Calculated properties

| Crystal | Space group | Theory | Result |
|---|---|---|---|
| hafnium sulfide (HfS) | #194 | r2SCAN meta-GGA | interband ε2 at 3 eV 13; interband ε2 at 5 eV 7.2 |
| manganese palladium germanide (MnPd3Ge2) | #62 | r2SCAN meta-GGA | orbital-resolved DOS at EF for Mn 3d (eV⁻¹ per Mn atom) 0.37; orbital-resolved DOS at EF for Pd 4d (eV⁻¹ per Pd atom) 0.17; orbital-resolved DOS at EF for Ge 4s (eV⁻¹ per Ge atom) 0.050; orbital-resolved DOS at EF for Ge 4p (eV⁻¹ per Ge atom) 0.29 |
| KCaAsCl6 | #149 | r²SCAN+rVV10 | normalized first moment of the occupied Cl 3p projected density of states about the VBM -1.80 eV |
| potassium barium actinium oxide (KBa2AcO4) | #10 | r2SCAN meta-GGA | volume per atom 20.3 Å³/atom |
| NpGeBr6 | #12 | r²SCAN+rVV10 | electron effective mass 7.30 m_e |
| C9H11Br2NO5 | P-1 | r²SCAN+rVV10 | principal EFG component Vzz at the N site -2.46 ×10²¹ V/m²; η of the EFG at N 0.09; absolute value of eQV_zz/h at the nitrogen nucleus 1.21 MHz; highest pure quadrupole resonance frequency of nitrogen 0.939 MHz |
| intermetallic HfIrAu | #107 | r2SCAN meta-GGA | interband ε2 at 3 eV 14; interband ε2 at 5 eV 15 |
| Ni7Ir | Fm-3m | r2SCAN meta-GGA | unscreened free-electron (Drude) plasma energy 5.38 eV; plasmonic quality factor −ε1/ε2 at 633 nm 0.46; solar energy absorption of an opaque layer 27 %; visible light transmittance of a 10 nm film 15 %; interband ε2 averaged over 800–2500 nm 53 |
| C10H12Cl2N2Si | #15 | r²SCAN+rVV10 | energy separation between the two highest valence bands 0.00 eV |
| C10H8N2Se | #2 | r²SCAN+rVV10 | bulk modulus B 12 GPa |
| intermetallic ZrTiNi | #129 | r2SCAN meta-GGA | Re(ε) at 633 nm 3.6; imaginary part of the dielectric function at 633 nm 22 |
| europium iridium aluminum silicide (EuIrAl4Si2) | #123 | r2SCAN meta-GGA | N(EF) 0.29 per eV per atom |
| potassium uranium titanium sulfide (K3U2TiS6) | #12 | r2SCAN meta-GGA | principal EFG component Vzz at the Ti site -3.63 ×10²¹ V/m²; η of the EFG at Ti 0.00; absolute value of eQV_zz/h at the titanium nucleus 21.7 MHz; highest pure quadrupole resonance frequency of titanium 4.64 MHz |
| Na3Hg2 | P42/mnm | r2SCAN meta-GGA | theoretical Eg^SOC 0.00 eV |
| intermetallic Ti4WIr | #164 | r2SCAN meta-GGA | orbital-resolved DOS at EF for Ti 3d (eV⁻¹ per Ti atom) 1.16; orbital-resolved DOS at EF for W 5d (eV⁻¹ per W atom) 0.64; orbital-resolved DOS at EF for Ir 5d (eV⁻¹ per Ir atom) 0.20 |
| titanium nickel germanide (Ti5Ni2Ge) | #140 | r2SCAN meta-GGA | Re(ε) at 633 nm 2.3; imaginary part of the dielectric function at 633 nm 19 |